Calculated properties

Crystal & Space group & Case & Theory & Remark & Result \\
\hline
CdZnGe2O6 & R3 & - & r²SCAN & - & calculated minimum direct energy gap 2.839 eV \\
Be & P63/mmc, #194 & +1.6% (0001) biaxial strain, out-of-plane dimension fixed & AM05 & doubtful; without LO-TO splitting & highest-frequency Γ mode without LO–TO splitting 793 cm^-1 \\